Computed values

tetragonal Co2HoGe2 (I4/mmm) | Meep, on r²SCAN | wire grid polarizer contrast ratio at 365 nm 24.1 dB | wire-grid polarizer transmittance at 365 nm 66 %
trigonal Zr6ON2(11-21) surface (P-31m) | r2SCAN | E_vac − EF 3.68 eV
monoclinic Al2Zr4S (C2/m) | r2SCAN | atomic volume 20.0 Å³/atom
monoclinic Al2Ga4O9 (C2/m) | HSE06 | calculated lowest direct bandgap 4.83 eV | calculated Eg (with SOC) 4.79 eV
HfVBr6 (P-31m) | Meep, on r²SCAN+U with the gap of HSE06 | wire grid polarizer contrast ratio at 248 nm 14.2 dB | wire-grid polarizer transmittance at 248 nm 61 %
orthorhombic Pr3SbTe2 (Immm), wavelength: 633, thickness: 10 | PBEsol | a* − b* 1.8
tetragonal GaMg2AgSe4(211) surface (I-42m) | r2SCAN | specific surface energy 0.57 J/m2
YInO3 (P63cm) | r²SCAN, of the electrons alone, at long wavelengths | refractive index (RI) 2.013 | birefringence Δn 0.028
trigonal Hf6CN2 (P-31m) | r2SCAN | enthalpy of formation -1.07 eV per atom
orthorhombic CdMg2TeSe2 (Cmc21) | B3LYP | net magnetization 0.00 μ_B/atom
C15 Pd2Ca(211) surface (Fd-3m) | r2SCAN | specific surface energy 1.27 J/m2
monoclinic ZrSi2O6 (C2/c), wavelength: 248, thickness: 2000, diameter: 50, bias: 3, gap: HSE06, bands: semilocal, hole mobility: 70 | a photodiode's simulation (drift-diffusion from r²SCAN and HSE06, with an input set by hand) (remark: with an input set by hand; for evenly absorbed light, since the calculation absorbs none) | photodiode 3 dB bandwidth 0.32 GHz | saturation photocurrent per unit area 63.0 A/cm²
Zr3Rh5 (Cmcm) | r²SCAN, for the best-conducting or the mean polarisation (remark: above a zero of ε1 at 0.37 eV that is too damped to count) | ħω_p of the lowest plasmon (most conductive polarisation or polarisation average) 10.88 eV
monoclinic TaFeSr2O6 (P21/c) | Boltzmann equation in r²SCAN+U | coherence fraction κC/κL at 300 K (r2SCAN+U, BTE) 20.71 % | mean relative phonon linewidth at 300 K (r2SCAN+U) 3.3 %
tetragonal Mo5B3 (I4/mcm) | r2SCAN | superconducting gap variation across the Fermi surface (r2SCAN, SOC-corrected where applicable) 19 % | intrinsic London penetration depth from r²SCAN, with any correction for spin-orbit coupling 45 nm | ξ_clean (r²SCAN, incl. spin-orbit coupling correction, if any) 65 nm | electron–phonon coupling constant times mean square phonon energy (r2SCAN, including any spin–orbit correction) 717 meV² | logarithmic average phonon frequency ω_log in r2SCAN, including any spin-orbit correction 26.8 meV | pair-breaking current density in the absence of defects 76 MA/cm²
defect chalcopyrite In2HgTe4 (I-4) | AMSET without the carriers' screening of phonons (r²SCAN's bands fitted to HSE06's, with spin-orbit coupling) | μe (n = 10¹⁹ cm⁻³, 600 K, AMSET) 152 cm2/V·s